formula	space group	system	functional	remark	result
gaseous ZnMe(OiPr)	-	name: isopropoxo(methyl)zinc	binary-encounter-Bethe (BEB) theory on G0W0 levels//ωB97X-D3(BJ)	not checked against measurements	peak position of the electron-impact ionization cross section 82 eV
CH$_{3}$O on the Hf/N-terminated (100) surface of HfN	-	-	rev-vdW-DF2	-	minimum adsorbate–surface O–Hf distance 1.97 Å; longest C-H bond length in the adsorbate 1.11 Å; carbon–oxygen bond length in the adsorbate 1.39 Å
cubic Y$_{2}$O$_{3}$	Ia$\bar{3}$, No. 206	Fe-on-Y substitution ($\mathrm{Fe_{Y}}$), charge +1, spin 2, on the Y site with 6 O at a mean 2.28 Å, about Ci symmetry, nucleus: O with 1 Fe at 2.24 Å and 3 Y at 2.24 to 2.29 Å, 2.24 Å from the atom with the most spin, mean of 2 alike	r2SCAN on HSE06 geometries	in a test radical the isotropic part was over 25% off the all-electron value	isotropic hyperfine interaction with the oxygen-17 nucleus -13.9 MHz; anisotropic ¹⁷O hyperfine coupling constant b (A∥ = a + 2b) -4.41 MHz
Mo(110), with half a layer of O in threefold hollows (2×1)	-	N atom (in C6H14N; bonded to 2 C, and to 2 Mo of the surface) of the adsorbed product of the step SiH3(NiPr2) → SiH3* + NiPr2*, coverage 0.89 per nm²	RPBE ΔSCF on r2SCAN+rVV10 geometries	not checked against measurements; the product may have lower forms	vacuum-referenced N 1s BE shift (adsorbate-free substrate's work function added) from the gas-phase SiH$_{3}$(NiPr$_{2}$) value for N with bonds to 2 C and Si -0.87 eV
adsorbate-free Cu(111)	-	C atom (bonded to 3 H and O; one of 3 alike) of intact adsorbed SiMe(OMe)3, θ = 1.14 nm⁻²	r2SCAN+rVV10	-	length of the C–H bond 1.09 Å; length of the C–O bond 1.44 Å; height h above the top non-H atom of the adsorbate-free slab 2.9 Å
wurtzite GaN	P63mc	interstitial Mo, charge +1, spin 1/2, about C3v symmetry, nucleus: N with 4 Ga at 1.93 to 2.07 Å and 1 Mo at 2.36 Å, 2.36 Å from the atom with the most spin, mean of 3 alike	DD-PBE0 on HSE06 geometries	-	a$_{iso}$(¹⁴N) -2.92 MHz; dipolar hyperfine coupling T of ¹⁴N (A∥ = A$_{iso}$ + 2T) 0.55 MHz; C$_{Q}$(¹⁴N) 0.55 MHz; spin density integrated over the atom's Voronoi cell 0.009 electrons
wurtzite AlN	P63mc	Cd on Al's site, charge +1, spin 1, about C1 symmetry, nucleus: Al with 4 N at 1.87 to 1.91 Å, 1.91 Å from the atom with the most spin	r2SCAN on HSE06 geometries	-	aluminum-27 nuclear quadrupole coupling eQV_zz/h 4.75 MHz; spin density integrated over the atom's Voronoi cell -0.003 electrons
CF3COOH adsorbed on bare monoclinic HfO2(-111)	-	coverage 0.76 per nm², intact	ωB97M-V//r2SCAN+rVV10	not checked against measurements; at best metastable, as a reacted form is lower in r2SCAN+rVV10; a bond of the surface opens	E$_{slab}$+ads − E$_{slab}$ − E$_{ads}$,free -2.29 eV
second transition state in the aqueous cleavage of the Ge-Ge bond of Ge(OH)3-GeH3 (a cluster model of germanium) by OH⁻ with N(CH3)4⁺	-	3 further explicit waters, etchant at 1 mol/L, its parts already together, associative path; at this point: Ge-Ge breaks	B3LYP-D4/C-PCM	-	length of the Ge–Ge bond to the leaving group 3.382 Å; imaginary frequency (absolute value) 68 1/cm
amorphous In-Ga-Zn oxide (In:Ga:Zn = 2:1:2)	-	O atom (bonded to 2 In, 1 Ga and 1 Zn; 2.77 Å from the defect) at an O vacancy with one H 2.9 Å away (charge -1; as H on metal; the missing O was bonded to 2 Ga and 1 Zn; the metals nearest to the vacant site are In at 2.1 Å, In at 2.1 Å, Zn at 2.2 Å, Zn at 3.3 Å and Ga at 3.4 Å)	HSE06 on r2SCAN geometries	such values missed their lab check; a learned potential made the glass; it may ionize in a larger cell; metals trap two of the electrons, and in HSE06 such forms are almost never as stable as charge +1; includes a lasting rearrangement of the glass	NQCC C_Q for ¹⁷O -2.90 MHz
the reaction SiIOC(CH3)(CHC(CH3)(O))* → SiOC(CH3)(CHC(CH3)(O))* + I* on Sc/Si-terminated ScSi(010) (axes c < a < b)	-	-	optB88-vdW//rev-vdW-DF2	the same calculation in rev-vdW-DF2 missed its lab check	activation energy from the adsorbed reactant 0.06 eV
a-In–Ga–Zn–O with cation ratio In:Ga:Zn = 1:4:1	-	O atom (bonded to 1 In, 1 Ga and 1 Zn; 2.71 Å from the defect) at interstitial H (charge -1; as H on metal; nearest metals Zn at 1.8 Å, In at 1.9 Å, Ga at 2.9 Å, Zn at 2.9 Å and In at 3.1 Å)	r²SCAN	not checked against measurements; a learned potential made the glass; usually not the lowest form at this charge; without the cell's charged background, about 0.2 eV higher per unit of positive charge; with the core hole its sign may differ	initial-state contribution to the O 1s binding energy shift from the average over O atoms in the defect-free film -0.30 eV; O 1s binding energy shift in the initial-state approximation, relative to the same atom without the defect -0.03 eV
α-cristobalite SiO$_{2}$(101) with 4.9 Q3 silanols (single Si-OH) per nm²	-	reaction O-Sb(OEt)2* + H → O-Sb(OEt)(OCHMe)* + H2 (hydrogen abstraction by a radical; following O-H* + Sb(OEt)3 → O-Sb(OEt)2* + EtOH; the grafted Sb is bonded to one O of the surface), cell cross-section 1.63 nm² parallel to the surface	r2SCAN+rVV10	-	d(H–H) at the TS (bond formed) 1.08 Å; d(C–H) at the TS (bond cleaved) 1.23 Å; lower bound on ν$_{imag}$ at the transition state 814 1/cm
gaseous tBuSH	-	name: tert-butanethiol	binary-encounter-Bethe (BEB) theory on G0W0 levels//ωB97X-D3(BJ)	not checked against measurements	peak position of the electron-impact ionization cross section 69 eV
C on Si's site with added H near the interface of nitrided SiO2 on the polar faces of 4H-SiC	-	Si-face 4H-SiC(0001)/nitrided SiO$_{2}$ interface 1, 5.8 Å on the 4H-SiC side	HSE06	one site in one model; this method missed its lab check	C$\bar{1}$3 isotropic hyperfine constant (A$_{iso}$) on the maximum-spin atom, charge state 0 97.3 MHz
amorphous Nb2O5	-	reaction Nb-O + CH3OH → Nb-OCH3 + H-O of one molecule with one Nb-O bond, lowest found in a search over such bonds	rev-vdW-DF2 on r2SCAN+rVV10 geometries	the same calculation in r2SCAN+rVV10 missed its lab check on reaction energies; a learned potential made the glass; the search is unsure in glasses with a metal; the attacked bond doesn't fully break	E(product) − E(empty glass) − E(free molecule) -0.73 eV